Crystal & Symmetry & Functional & Remark & Result \\
\hline
BaO6SnZr2 & Pmm2 & HSE06@PBE & - & calculated E_g (direct) 4.202 eV \\
FeO2Zn & P4/mmm & PET-OMat-S (machine-learned potential) & - & atomic volume 10.5 A^3/atom \\
AuGaSeTe & P4/mmm & r2SCAN & without LO-TO splitting & highest-frequency Γ mode without LO–TO splitting 183 cm^-1 \\
HfTa & Cmmm & LDA & - & calculated VBM–CBM gap 0.00 eV \\